Calculated properties

With r²SCAN on r²SCAN+rVV10 geometries, we obtain for a free-standing (001) film of 6 cation layers cut from polar orthorhombic (Pca21) Hf0.5Zr0.5O2 (polar axis c, Hf and Zr in alternate planes, bare, faces named by its polarization as cut) (remark: not checked against measurements) a ΔE_bulk of the parent phase relative to the m-phase (P21/c) of 55.3 meV per cation.

Calculations on a substrate-free ZrO2 film with a thickness of 6 cation layers, cut parallel to the (010) plane of the polar Pca21 crystal (polar axis c, with 2 × (O replaced by 2 F) on each face per 27 Å² cell) with r²SCAN on r²SCAN+rVV10 geometries (remark: not checked against measurements) yield a ΔE_bulk of the parent phase relative to the m-phase (P21/c) of 50.0 meV per cation.

Calculations on a free-standing (101) film of 8 cation layers cut from polar orthorhombic (Pca21) HfO2 (polar axis c, with 1 × (O²⁻ added on the positive face and O²⁻ taken off on the negative face) per 36 Å² cell) with r²SCAN on r²SCAN+rVV10 geometries (remark: not checked against measurements) yield a ΔE_bulk of the parent phase relative to the m-phase (P21/c) of 61.7 meV per cation and a vacuum level offset ΔE_vac (positive polar face minus negative polar face) of 1.32 eV.